crystal & case & theory & remark & result \\
\hline
slab of Al$_{0.25}$Ga$_{0.75}$N with Si$_3$N$_4$-covered polar faces & Al atom (bonded to 1 H at 1.75 Å and 4 N at 1.93 to 2.00 Å; bonded to the added H; 3.2 Å into the Al0.25Ga0.75N from the interface at the metal face (0001) of Al0.25Ga0.75N) at interstitial H (charge -1; 2.6 Å into the Al0.25Ga0.75N from the interface at the metal face (0001) of Al0.25Ga0.75N) in a stack & PBEsol ΔSCF on HSE06 geometries & atoms' shifts narrowly missed their lab check; one small model of the interface; the frozen core made Al's shifts 12% off in test molecules & Al 2p binding energy shift referenced to the average in the interior of defect-free Al$_{0.25}$Ga$_{0.75}$N -0.74 eV; Al 2p initial-state shift with respect to the average binding energy in the interior of the Al$_{0.25}$Ga$_{0.75}$N without the defect -0.64 eV; final-state shift ΔE$_{fin}$(Al 2p) relative to the defect-free Al$_{0.25}$Ga$_{0.75}$N interior mean -0.10 eV \\
α-cristobalite SiO2(101) with 4.9 single silanols per nm² & N atom (in H5N2Si; bonded to 2 H and N; accepting an H bond from O, donating an H bond to O) of the adsorbed product of the step O-SiH3* + N2H4 → O-SiH2(NHNH2)* + H2 (earlier: SiH3(NiPr2) binds at O-H and loses NiPr2 as HNiPr2), coverage 0.61 per nm² & HSE06 ΔSCF on r2SCAN+rVV10 geometries & its lab check passed, but had no case like this; the product may have lower forms & N 1s BE (vs. E$_{vac}$ of the adsorbate-free surface, one-point calibration to experiment) 406.32 eV \\